DFT results

## barium hafnium fluoride Ba3HfF10 (space group Cmcm)
r²SCAN results
bulk modulus: 65 GPa

## Ti3Sn intermetallic (space group I4/mmm)
r²SCAN results
DOS(EF): 0.64 per eV per atom